crystal & space group & system & method & remark & result \\
\hline
gaseous SnEtCl & - & name: chloro(ethyl)tin & G0W0@ωB97X-D3(BJ)//ωB97X-D3(BJ) & - & binding energy of occupied level 1 (counted from the highest, with levels of like energy grouped) 8.6 eV \\
GaN (gallium nitride) & P63mc & N knock-on, WZ, PKA coordinated by 4 Ga, 192 atoms, 0 K, recoil ≈3° off a bond axis and away from that neighbor, 68° to a PKA→bonded neighbor vector, 107° to c, impact parameter b = 1.4 Å for N 4.3 Å downrange, single run, E_PKA = 17.2 eV & RPBE on r2SCAN geometries & not checked against measurements & energy stored in the relaxed damage 7.71 eV \\
aqueous-solution reaction H3PO4 + Zr(OH)3(OZrF2(OH)) ⇌ ZrF2(OH)(OP(O)(OH)2) + Zr(OH)4, read left to right & - & in pure water, 1 M undissociated molecules, continuum solvation only & LC-ωPBE-D3(BJ)/SMD//B3LYP-D4 & checked against only a few measurements & Gibbs energy of reaction at 25 °C -16.2 kJ/mol \\
bare Ta(110) & - & Pt atom (in C8H13Pt; bonded to 3 C, and to 4 Ta of the surface) of reacted Pt(MeCp)Me3 (split into C8H13Pt (on Ta) and CH3 (on Ta)), coverage 0.81 per nm² & r2SCAN ΔSCF on r2SCAN+rVV10 geometries & its lab check passed, but had no case like this; its calibration, in a metal, may not carry over; other products may be lower; less sure for a transition metal in a compound & core-level Pt 4f7/2 binding energy (from the Fermi level, calibrated to one measured line) 72.46 eV \\
Li/Ta co-doped rocksalt AlN with 4.17% Li and 4.17% Ta on the cation sites & - & zero external stress, random alloy modelled by one Al44Li2Ta2N48 SQS & DFT (LDA) & not checked against measurements & lattice constant a 4.040 Å \\
amorphous SiO2 surface model (OH coverage = 4.1 nm⁻²) & - & gain peak (mostly the symmetric C-H stretch of CH3 bonded to O) in the infrared difference spectrum (after less before, reacting groups only, field normal to the surface, 20 cm-1 line width) of the step O-H* + O-Hf(OMe)3* → (O)2Hf(OMe)2* + MeOH (earlier: Hf(OMe)4 monomer binds at O-H and loses OMe as MeOH), cell covering 1.5 square nanometres & r2SCAN+rVV10 & not checked against measurements; one small patch, and a learned potential made the glass; the product may have lower forms & infrared intensity gained (per cell, as that of one line of the same height) 45 km/mol \\
Li and Sc co-doped wurtzite ZnO (8.33% and 8.33% of cation sites, respectively) & - & stress-free, single Zn40Li4Sc4O48 special quasirandom structure, collective polarization reversal through the hexagonal-BN-like intermediate & HSE06 on r2SCAN+rVV10 geometries & - & calculated band gap (at the transition state) 2.74 eV \\
Nb diffusion in bulk fcc Ir & - & - & RPBE & the same calculation in r2SCAN missed its lab check & activation energy including any defect formation 4.10 eV \\
amorphous In-Ga-Zn oxide (In:Ga:Zn = 5:1:3) & - & O atom (bonded to 2 In and 2 Zn; 2.90 Å from the defect) at an O vacancy with one H 2.5 Å away (charge -1; as H on metal; the missing O was bonded to 2 In, 1 Ga and 1 Zn; the metals nearest to the vacant site are In at 1.8 Å, In at 1.9 Å, In at 2.7 Å, In at 3.3 Å and Ga at 3.6 Å) & HSE06 on r2SCAN geometries & such values missed their lab check; a learned potential made the glass; it may ionize in a larger cell; metals trap two of the electrons, and in HSE06 such forms are almost never as stable as charge +1 & quadrupole coupling C_Q of ¹⁷O -1.87 MHz \\
Ga-Zn-O in the amorphous phase (Ga:Zn at. ratio 2:1) & - & O atom (neighbours Ga at 1.82 Å (which has 4 O), Ga at 1.89 Å (5 O), Ga at 2.00 Å (5 O)), defect-free, melt-quenched sample 8, broadened by 1 eV, energy scale aligned to the experimental peak of ZnO & r2SCAN with a full core hole & not checked against measurements; a learned potential made the glass & peak cross-section of the O K-edge absorption (1st of 3 peaks) 1.00 Mb; peak cross-section of the O K-edge absorption (2nd of 3 peaks) 0.72 Mb; peak cross-section of the O K-edge absorption (3rd of 3 peaks) 0.86 Mb \\
In-Zn-O in the amorphous phase (In:Zn at. ratio 1:2) & - & O atom (bonded to 2 In and 2 Zn at 1.91 to 2.46 Å), quenched structure 4, no defects & DFT-r2SCAN & such values missed their lab check; a learned potential made the glass & quadrupole coupling C_Q of ¹⁷O 3.82 MHz; field-gradient asymmetry η 0.09 \\
In-Ga-O in the amorphous phase (In:Ga at. ratio 3:1) & - & O atom (bonded to 3 In; 1.71 Å from the defect) at an O vacancy holding two H (charge +2; as one H on metal and a hydroxyl; the missing O was bonded to 3 In and 1 Ga; nearest metals Ga at 2.0 Å, In at 2.1 Å, In at 2.2 Å, In at 2.4 Å and In at 3.6 Å) & HSE06 on r2SCAN geometries & such values missed their lab check; a learned potential made the glass & quadrupole coupling C_Q of ¹⁷O 4.34 MHz \\
amorphous oxide with a metal composition of In:Ga:Zn = 1:3:6 & - & In atom (with a share of the trapped electrons; neighbours O at 2.15, 2.25, 2.27 and 2.55 Å; nearest metal Zn at 2.73 Å; 1.64 Å from the defect) at an O vacancy with one H 3.6 Å away (charge -1; as H on metal; the missing O was bonded to 4 Zn; the metals nearest to the vacant site are Zn at 1.6 Å, In at 1.6 Å, Zn at 1.9 Å, Zn at 3.3 Å and Zn at 3.5 Å) & HSE06 on r2SCAN geometries & such values missed their lab check, which had only other elements; a learned potential made the glass; metals trap two of the electrons, and in HSE06 such forms are almost never as stable as charge +1 & quadrupole coupling C_Q of ¹¹⁵In -319 MHz; field-gradient asymmetry η 0.23 \\
diamond cubic Si & Fd-3m & Bi on Si's site next to interstitial Si, net spin 1 μB at charge +2 and 0 μB at charge +1, in a metastable form at charge +2 & DFT-HSE06 & one charge is never the lowest (negative U); the pair isn't bound at some charges; one vibration describes it poorly; such values missed their lab check & Huang Rhys factor (charge +2, from the geometry of charge +1) 25; effective phonon energy (charge +2, along the +2/+1 configuration coordinate) 11 meV; Huang Rhys factor (charge +1, from the geometry of charge +2) 27; effective phonon energy (charge +1, along the +2/+1 configuration coordinate) 19 meV; emission width at 0 K (electron capture at charge +2) 0.15 eV \\
dissociation of adsorbed N2 into 2 N adatoms on Ru(10-15) with NH preadsorbed at 8.9 nm⁻² & - & 1.35 nm² of surface per periodic cell & optB88-vdW//rev-vdW-DF2 & the same calculation in rev-vdW-DF2 missed its lab check on clean surfaces' barriers; the layer rearranges into a higher form than its reference, and a lower one may exist; the barrier may be too high, as the path starts above the reactants' lowest state & reverse activation barrier from the separately adsorbed products 0.93 eV \\
gas-phase dissociative ionization e⁻ + YH(NMe2)2 → YH(NMe2) + NMe2⁺ (rearranged) + 2 e⁻ & - & - & ωB97M-V//ωB97X-D3(BJ) & not checked against measurements & thermochemical threshold energy at 0 K 9.48 eV \\
diamond (carbon) & - & C_i-Si_C, charge +1, spin 1/2, about Cs symmetry, nucleus: Si with 4 C at 1.74 to 1.78 Å, part of the defect, 2.33 Å from the atom with the most spin & PBEsol on HSE06 geometries & - & net spin on the atom (in its Voronoi cell) 0.036 electrons \\
Si dangling bond (backed by three O) with added NH2 near the interface of SiO2 on Si0.75Ge0.25(001) strained to Si & - & 3.6 Å from interface 2 on the amorphous SiO2 side & DFT-HSE06 & one site in one model; the site was built around H, so may be tight; a lower structure may be missing; not checked against measurements & passivation reaction energy (negative if exothermic) exchanging atoms with N2 molecules and H2 molecules (Fermi level at mid-gap of Si0.75Ge0.25) -3.49 eV; passivation reaction energy (negative if exothermic) from NH3, releasing 1/2 H2 (Fermi level at mid-gap of Si0.75Ge0.25) -2.38 eV \\
amorphous Ga-Zn oxide (Ga:Zn = 1:5) & - & Zn atom (bonded to 4 O; 2.67 Å from the defect) at interstitial H (charge +1; as a hydroxyl; nearest metals Zn at 2.5 Å, Zn at 2.6 Å, Zn at 2.6 Å, Zn at 2.7 Å and Zn at 2.7 Å) & LAK on r2SCAN geometries & such values missed their lab check; a learned potential made the glass; includes a lasting rearrangement of the glass & quadrupole coupling C_Q of ⁶⁷Zn 26.4 MHz \\
CuAl2 (copper dialuminide) & I4/mcm & interstitial H paired with Mn substituting for Cu, θ phase, supercell of 96 sites, pair separation 3.39 Å, 1 common host neighbour, H coordinated by 2 Al & DFT-r2SCAN & the functionals find different magnetic states & magnetic moment of Mn 2.75 μB; magnetic moment of H 0.00 μB \\
the reaction Co(CH2CHCH2)(CO)2* → Co(CO)2* + CH2CHCH2* on Co/Si-terminated CoSi2(110) & - & - & r2SCAN+rVV10//rev-vdW-DF2 & the same calculation in rev-vdW-DF2 missed its lab check; the barrier may be too low, as DFT didn't follow the whole path & activation barrier from the adsorbed reactant 0.75 eV \\
clean (0001) surface of β-Si3N4 & - & Al atom (bonded to 3 N of the surface) of reacted AlMe2(OiPr) (split into Al (on N), 2 × CH3 (on Si) and C3H7O (on Si)), adsorbed at an areal density of 0.67/nm² & r2SCAN ΔSCF on r2SCAN+rVV10 geometries & not checked against measurements; the surface is metastable, as it has a lower form; other products may be lower & core-level Al 2p3/2 binding-energy shift (relative to Al bonded to O and 2 C in gaseous AlMe2(OiPr)) 0.96 eV; initial-state part of the Al 2p3/2 shift (relative to Al bonded to O and 2 C in gaseous AlMe2(OiPr)) 2.66 eV; final-state (screening) part of the Al 2p3/2 shift (relative to Al bonded to O and 2 C in gaseous AlMe2(OiPr)) -1.70 eV \\
subsurface interstitial N under the Si-terminated hexagonal MoSi2(10-11) surface & - & the most weakly bound atom of an adsorbed layer of 5.6 N atoms/nm² (4 per cell), with the others left on the surface, most stable site 2.15 to 4.3 Å deep & RPBE on rescaled rev-vdW-DF2 geometries & the same calculation in rev-vdW-DF2 missed its lab check on pure metals; the layer reconstructs the surface, and other reconstructions may be lower; reference state: metastable, as a structure with another adatom moved lies lower & energy relative to N on the surface 2.25 eV \\
monoclinic hafnium oxide & P21/c & Li_i-Mg_Hf, charge 0, spin 1/2, about C1 symmetry, nucleus: O with 1 Li at 2.01 Å, 2 Hf at 2.03 to 2.13 Å and 1 Mg at 2.07 Å, 2.68 Å from the atom with the most spin & r2SCAN on HSE06 geometries & this charge is never the stable one; the sign means little, as η is near 1 & quadrupole coupling eQVzz/h of ¹⁷O -1.14 MHz \\
ZrSiO4 & I41/amd & interstitial Pt & DFT-r2SCAN & - & distance from the Pt atom to its nearest neighbour, Si (charge -3) 2.21 Å; distance from the Pt atom to its nearest neighbour, Si (charge -4) 2.33 Å \\
PtAl & P213 & suspended (100)-oriented film, 0.73 nm in thickness,, 6 atomic planes, top and bottom Al/Pt-terminated and truncated 0.92 Å above the next Al/Pt plane, ordered N adatoms on the top face at a coverage of 4.2 nm⁻², 300 K, in-plane transport along the less conducting <100> axis & RPBE on rescaled r2SCAN geometries & not checked against measurements & ballistic conductance per width (Fermi level shifted by -0.2 eV) 2.78 G₀/nm; ballistic conductance per width (Fermi level shifted by -0.1 eV) 2.52 G₀/nm; ballistic conductance per width (Fermi level shifted by +0.1 eV) 3.36 G₀/nm; ballistic conductance per width (Fermi level shifted by +0.2 eV) 2.88 G₀/nm \\
gas-phase dissociative electron attachment e⁻ + La(OEt)3 → La(OEt)2 + OEt⁻ & - & - & B2GP-PLYP-D3(BJ)//ωB97X-D3(BJ) & not checked against measurements & thermochemical threshold energy at 0 K 2.99 eV \\
initially bare cubic TaN(100), then modified (N replaced by 3 F: 1.3 per nm²) & - & recoil ejection of F from the surface, outermost F atom with 1 F-Ta bond to the surface, 6.3 eV recoil along the outward surface normal, 0.77 nm² cell, 0 K, single trajectory & r2SCAN molecular dynamics & the fragment may still share charge with the slab where its flight was stopped & greatest force pulling the F back 3.35 eV/Å; rise of the F at the greatest force 0.54 Å; angle of its flight from the normal (as the F comes clear) 2 degrees; kinetic energy of its lateral motion (as the F comes clear) 0.00 eV; kinetic energy of the slab (as the F comes clear) 0.06 eV; largest displacement in the slab (as the F comes clear) 0.22 Å \\
bare W(110) slab & - & F atom (in CF; bonded to C) of reacted CF2 (split into CF (on W) and F (on W)), adsorbed at an areal density of 0.88/nm² & RPBE ΔSCF on r2SCAN+rVV10 geometries & its lab check passed, but had no case like this; other products may be lower & core-level F 1s binding energy (from the Fermi level, calibrated to one measured line) 685.16 eV \\
[Pb(C6H6O7)(H2O)5] in aqueous solution & - & pentagonal pyramidal, singlet, ligand bound by 1 carboxyl O, protonated at alcohol O and carboxyl O; ligand, in any protonation state: citrate & ωB97M-V/SMD//B3LYP-D4 with 12 explicit outer waters & - & total intrinsic atomic orbital charge on the outer waters -0.14 e \\
amorphous oxide with a metal composition of In:Ga:Zn = 1:3:2 & - & Zn atom (bonded to 4 O; 3.81 Å from the defect) (the lower in coupling of 2 such) at an O vacancy (charge 0; the missing O was bonded to 2 Ga and 1 Zn; nearest metals Ga at 1.5 Å, Ga at 1.6 Å, Zn at 1.9 Å, Ga at 3.5 Å and Zn at 3.5 Å) & LAK on r2SCAN geometries & such values missed their lab check; a learned potential made the glass & quadrupole coupling C_Q of ⁶⁷Zn -27.1 MHz \\
bare InAs(110) & - & gain peak (mostly the C-H stretch of CH3 bonded to N; the lower in wavenumber of 2 such) in the infrared difference spectrum (after less before, reacting groups only, field normal to the surface, 20 cm-1 line width) of the step SiMe3(NMe2) → SiMe3* + NMe2*, cell covering 1.6 square nanometres & r2SCAN+rVV10 & the product may have lower forms & harmonic wavenumber 2896 cm-1 \\